formula & space group & case & observed & functional & result \\
\hline
In2Ba3O5F2 & I4/mmm, #139 & - & - & r²SCAN & shear modulus 39 GPa; Young's modulus 103 GPa \\
chalcopyrite GaAgTe2 & - & - & - & HSE06 with spin-orbit coupling where it matters, at 300 K & density-of-states mass of the holes in HSE06 0.34 mₑ \\
Cr3Si-type PtTi3 & - & (100) face & - & r²SCAN & surface energy 2.24 J/m2 \\
NiFeGd2 & P63/mmc, #194 & - & - & r²SCAN & largest atomic moment 7.41 μB; magnetisation 1.65 T; size of the spin polarisation at Fermi level 13 %; lead of parallel spins over the best other order -69 meV per magnetic atom \\
MnAlCl6 & C2 & (011) surface & - & r2SCAN+rVV10 & surface energy 0.23 J/m2 \\
In2ZnGeN4 & Pmn21, #31 & - & - & r2SCAN+rVV10 & bulk modulus 161 GPa \\
wolframite-type MgWO4 & P2/c & neutral O vacancy & - & r2SCAN+U & change of the net moment by a vacancy 0.00 μB \\
ZnTe & P6422, #181 & - & ZnTe (zincblende, F-43m): bulk modulus = 51 GPa & r2SCAN+rVV10 & bulk modulus 57 GPa \\